Task: estimate the r²SCAN ΔSCF result for a hydroxyl's O at an O vacancy holding two H (charge +2) in a-InGaZnO4 (cooling rate 270 K/ps) (remark: a learned potential made the glass; some sites include a lasting rearrangement of the glass).
Answer: scatter (1σ) of the core-level O 1s binding-energy shift (over 8 sites) 0.40 eV

Task: estimate the HSE06 ΔSCF on r²SCAN geometries result for the O atom (of those within 4 Å) whose 1s level changes most at an O vacancy (charge +2) in amorphous indium gallium zinc oxide with an atomic ratio of In:Ga:Zn = 1:2:1 (remark: not checked against measurements; a learned potential made the glass; some sites include a lasting rearrangement of the glass).
Answer: scatter (1σ) of the core-level O 1s binding-energy shift (over 16 sites) 0.44 eV

Q: What does HSE06 ΔSCF on r²SCAN geometries give for the O atom (of those within 4 Å) whose 1s level changes most at an O vacancy holding one H (charge +1) in amorphous indium gallium zinc oxide with an atomic ratio of In:Ga:Zn = 5:1:6 (remark: not checked against measurements; a learned potential made the glass; some sites include a lasting rearrangement of the glass)?
A: The scatter (1σ) of the core-level O 1s binding-energy shift (over 12 sites) is 0.35 eV.